First-principles data

harmonic transition-state theory on r²SCAN+rVV10//rev-vdW-DF2 predicts that SiF₄* → SiF₃* + F* on the Si-terminated tetragonal MoSi₂(112) surface (remark: the same calculation in rev-vdW-DF2 missed its lab check on barriers; DFT didn't follow the whole path) has a log10 of the forward rate constant in s⁻¹ (200 °C) of 2.1, a log10 of the forward rate constant in s⁻¹ (300 °C) of 3.8, a log10 of the forward rate constant in s⁻¹ (400 °C) of 4.9, a log10 of the backward rate constant in s⁻¹ (300 °C, per site at unit coverages) of -4.7 and a log10 of the reaction probability per collision from the gas (300 °C) of -9.0.
harmonic transition-state theory on RPBE//rev-vdW-DF2 gives the surface step TiCl₄* + SiH₃* → TiCl₃* + SiH₃Cl* on the silicon-terminated (111) face of C54 TiSi₂ (remark: further bonds break past the saddle) a log10 of the forward rate constant in s⁻¹ (200 °C, per site at unit coverages) of 8.9, a log10 of the forward rate constant in s⁻¹ (300 °C, per site at unit coverages) of 9.4 and a log10 of the forward rate constant in s⁻¹ (400 °C, per site at unit coverages) of 9.8.
harmonic transition-state theory on RPBE//rev-vdW-DF2 predicts that the reaction Al(C2H5)(CH3O)* → Al(CH3O)* + C2H5* on Al-terminated Al3Ta(110) has a log10 of the forward rate constant in s⁻¹ (200 °C) of 0.3, a log10 of the forward rate constant in s⁻¹ (300 °C) of 2.3, a log10 of the forward rate constant in s⁻¹ (400 °C) of 3.8 and a log10 of the backward rate constant in s⁻¹ (300 °C, per site at unit coverages) of 9.9.
harmonic transition-state theory on r²SCAN+rVV10//rev-vdW-DF2 gives the reaction N2H4* + Cl* → NH2NH* + HCl* on Rh(111) precovered with 4.0 Cl per nm² (1.01 nm² cell) (remark: the same calculation in rev-vdW-DF2 missed its lab check on clean surfaces' barriers; the slab's lower magnetic state isn't used) a log10 of the forward rate constant in s⁻¹ (200 °C, per site at unit coverages) of 0.3, a log10 of the forward rate constant in s⁻¹ (300 °C, per site at unit coverages) of 2.7 and a log10 of the forward rate constant in s⁻¹ (400 °C, per site at unit coverages) of 4.4.
harmonic transition-state theory on r²SCAN+rVV10//rev-vdW-DF2 gives CH₃CH(CH₃)NCCH* → CH₃C(CH₃)NCCH* + H* on Co/Si-terminated CoSi(100) (remark: the same calculation in rev-vdW-DF2 missed its lab check on barriers; the slab's lower magnetic state isn't used) a log10 of the forward rate constant in s⁻¹ (200 °C) of 2.1, a log10 of the forward rate constant in s⁻¹ (300 °C) of 3.9, a log10 of the forward rate constant in s⁻¹ (400 °C) of 5.3 and a log10 of the backward rate constant in s⁻¹ (300 °C, per site at unit coverages) of 9.2.
harmonic transition-state theory on RPBE//rev-vdW-DF2 predicts that the elementary step SiCl₂OCH(CH₂N(CH₃)₂)(CH₃)* → dmap* + SiCl₂* on NiSi(111) with Ni/Si termination (dmap: 1-dimethylamino-2-propoxide) has a log10 of the forward rate constant in s⁻¹ (200 °C) of 7.3, a log10 of the forward rate constant in s⁻¹ (300 °C) of 8.2, a log10 of the forward rate constant in s⁻¹ (400 °C) of 8.8 and a log10 of the backward rate constant in s⁻¹ (300 °C, per site at unit coverages) of 3.4.
harmonic transition-state theory on optB88-vdW//rev-vdW-DF2 predicts that the reaction Ru(EtCp)(dmpd)* → Ru(CH3C(CH)CHC(CH2)CH3)(EtCp)* + H* on Ru(0001) precovered with 7.5 O per nm² (1.59 nm² cell, dmpd: 2,4-dimethylpentadienyl) (remark: the same calculation in rev-vdW-DF2 missed its lab check on clean surfaces' barriers; may be too fast, as any rise to the separated fragments isn't counted) has a log10 of the forward rate constant in s⁻¹ (200 °C) of 5.9, a log10 of the forward rate constant in s⁻¹ (300 °C) of 7.1 and a log10 of the forward rate constant in s⁻¹ (400 °C) of 8.1.
harmonic transition-state theory on r²SCAN+rVV10//rev-vdW-DF2 gives the reaction Al(CH3CH(CH2)CH3)2(CH2CHCH2)* → Al(CH3CH(CH2)CH3)(CH2CHCH2)* + CH3CH(CH2)CH3* on Al/Ni-terminated NiAl(110) (remark: the same calculation in rev-vdW-DF2 missed its lab check on barriers; the barrier may be far too high, as the path may not begin at the reactant's lowest pose) a log10 of the forward rate constant in s⁻¹ (200 °C) of 8.4, a log10 of the forward rate constant in s⁻¹ (300 °C) of 9.1, a log10 of the forward rate constant in s⁻¹ (400 °C) of 9.6, a log10 of the backward rate constant in s⁻¹ (300 °C, per site at unit coverages) of 8.4 and a log10 of the reaction probability per collision from the gas (300 °C) of 0.0.
harmonic transition-state theory on rev-vdW-DF2 gives the elementary step Mo(OH)* → Mo* + OH* on the Si-terminated Mo₅Si₃(110) slab (remark: this method missed its lab check on barriers; an earlier saddle may be higher) a log10 of the forward rate constant in s⁻¹ (200 °C) of 2.3, a log10 of the forward rate constant in s⁻¹ (300 °C) of 4.0, a log10 of the forward rate constant in s⁻¹ (400 °C) of 5.3 and a log10 of the backward rate constant in s⁻¹ (300 °C, per site at unit coverages) of 11.3.
harmonic transition-state theory on r²SCAN+rVV10//rev-vdW-DF2 predicts that the reaction Si2H6* → 2 SiH3* on Si-terminated MnP-type RhSi(011) (axes b < a < c) (remark: the same calculation in rev-vdW-DF2 missed its lab check on barriers; the barrier may be far too high, as the path may not begin at the reactant's lowest pose; only an estimate, as no saddle converged) has a log10 of the forward rate constant in s⁻¹ (200 °C) of 7.4, a log10 of the forward rate constant in s⁻¹ (300 °C) of 8.6, a log10 of the forward rate constant in s⁻¹ (400 °C) of 9.5, a log10 of the backward rate constant in s⁻¹ (300 °C, per site at unit coverages) of -4.9 and a log10 of the reaction probability per collision from the gas (300 °C) of -0.1.
harmonic transition-state theory on optB88-vdW//rev-vdW-DF2 gives the reaction SiH4* → SiH3* + H* on Mo(110) precovered with 5.3 Cl per nm² (1.12 nm² cell) (remark: the same calculation in rev-vdW-DF2 missed its lab check on clean surfaces' barriers; the layer rearranges into a higher form than its reference, and a lower one may exist; it may split as it lands) a log10 of the forward rate constant in s⁻¹ (200 °C) of 12.8, a log10 of the forward rate constant in s⁻¹ (300 °C) of 12.9 and a log10 of the forward rate constant in s⁻¹ (400 °C) of 13.0.
harmonic transition-state theory on RPBE//rev-vdW-DF2 gives the H-transfer step from adsorbed Ir(CH₂CHCH₂)₃ to the Ir(211) surface, Ir(CH₂CHCH₂)₃* → Ir(CH₂CHCH₂)₂(CH₂CCH₂)* + H* a log10 of the forward rate constant in s⁻¹ (200 °C) of -1.1, a log10 of the forward rate constant in s⁻¹ (300 °C) of 1.3, a log10 of the forward rate constant in s⁻¹ (400 °C) of 3.0, a log10 of the backward rate constant in s⁻¹ (300 °C, per site at unit coverages) of -7.3 and a log10 of the reaction probability per collision from the gas (300 °C) of 0.0.
harmonic transition-state theory on optB88-vdW//rev-vdW-DF2 predicts that the reaction Co(iPr-amd)* + H* → Co* + HiPr-amd* on Al/Co-terminated CoAl(110) (HiPr-amd: N,N'-diisopropylacetamidine, iPr-amd: N,N'-diisopropylacetamidinate) (remark: the same calculation in rev-vdW-DF2 missed its lab check on barriers; the program warned about an electronic state; the saddle is only one stage's, and another may be higher; DFT didn't follow the whole path) has a log10 of the forward rate constant in s⁻¹ (200 °C, per site at unit coverages) of -2.5, a log10 of the forward rate constant in s⁻¹ (300 °C, per site at unit coverages) of 0.4, a log10 of the forward rate constant in s⁻¹ (400 °C, per site at unit coverages) of 2.3 and a log10 of the backward rate constant in s⁻¹ (300 °C, per site at unit coverages) of 8.7.
harmonic transition-state theory on RPBE//rev-vdW-DF2 predicts that CH₂C* → CHC* + H* on Al/Ir-terminated IrAl(110) has a log10 of the forward rate constant in s⁻¹ (200 °C) of 2.6, a log10 of the forward rate constant in s⁻¹ (300 °C) of 4.5, a log10 of the forward rate constant in s⁻¹ (400 °C) of 5.8 and a log10 of the backward rate constant in s⁻¹ (300 °C, per site at unit coverages) of 3.9.
harmonic transition-state theory on RPBE//rev-vdW-DF2 gives the reaction AlH3(N(CH3)3)* → AlH3* + N(CH3)3* on Al-terminated θ-CuAl2(001) precovered with 15.7 Al per nm² (1.46 nm² cell) (remark: the barrier may be too high, as the path starts above the reactants' lowest state; only an estimate, as no saddle converged; may be too fast, as any rise to the separated fragments isn't counted) a log10 of the forward rate constant in s⁻¹ (200 °C) of 6.0, a log10 of the forward rate constant in s⁻¹ (300 °C) of 7.2, a log10 of the forward rate constant in s⁻¹ (400 °C) of 8.1 and a log10 of the reaction probability per collision from the gas (300 °C) of -6.7.
harmonic transition-state theory on rev-vdW-DF2 gives the step SiH₄* + F* → SiH₃* + HF* on NbSi₂(10-12) with Si termination (remark: this method missed its lab check on barriers) a log10 of the forward rate constant in s⁻¹ (200 °C, per site at unit coverages) of -2.3, a log10 of the forward rate constant in s⁻¹ (300 °C, per site at unit coverages) of 0.5, a log10 of the forward rate constant in s⁻¹ (400 °C, per site at unit coverages) of 2.5 and a log10 of the backward rate constant in s⁻¹ (300 °C, per site at unit coverages) of 7.7.